Task: estimate the HSE06 result for missing O atom with F added, near the boundary of amorphous SiO₂ on amorphous InGaZnO₄ (depth in a-InGaZnO₄ = 6.3 Å, relative to interface 2) (remark: one site in one model; an unsure charge correction; a lower structure may be missing; not checked against measurements).
Answer: defect passivation energy, F₂ molecule reference, mid-gap Fermi level of amorphous InGaZnO₄ (negative = energy released) -2.78 eV and ΔE of the reaction defect + HF → passivated defect + 1/2 H₂ at EF = midgap of amorphous InGaZnO₄ (ΔE < 0 exothermic) 0.13 eV